Compound  Symmetry  System  Method  Result
tetragonal Pb5STe4  No. 139  shear strain of +3.38% between the [001] and [100] directions  PET-MAD-S 1.6 (machine-learned potential)  strain energy 1.103 meV per atom; shear stress 0.323 GPa
tetragonal WRuO4  No. 113  (001) in-plane biaxial strain of +3%, no out-of-plane cell relaxation  PET-OMat-S (machine-learned potential)  strain energy 32.39 meV per atom; half-trace of the in-plane stress tensor (compression negative) 13.98 GPa
tetragonal SnSi5  No. 119  -3.6% strain along [100], no Poisson relaxation  MACE-MPA-0 (machine-learned potential)  strain energy 12.77 meV per atom; uniaxial stress σ (positive in tension) -5.064 GPa
CdPSe3  -  two-dimensional crystal, ε_biax = +4% in plane  GGA-PBEsol  strain energy 22.23 meV per atom; mean normal membrane stress (tension positive) 2.363 N/m
BaTaO3  Pm-3m  +1% biaxial strain in the (111) plane  MACE-MPA-0 (machine-learned potential)  strain energy 2.028 meV per atom; half-trace of the in-plane stress tensor (compression negative) 2.292 GPa
monoclinic NaAgO2  No. 12  shear strain of +1.5% between the [010] and [100] directions  vdW-DF-C09  strain energy 0.214 meV per atom; shear stress 0.356 GPa
orthorhombic W3Mo2  No. 69  (001) in-plane biaxial strain of +2%, no out-of-plane cell relaxation  PET-OMat-S (machine-learned potential)  strain energy 23.99 meV per atom; half-trace of the in-plane stress tensor (compression negative) 11.40 GPa
orthorhombic CoNi3Si8  No. 65  biaxially strained by +1% in the (001) plane  MACE-MPA-0 (machine-learned potential)  strain energy 2.100 meV per atom; half-trace of the in-plane stress tensor (compression negative) 2.466 GPa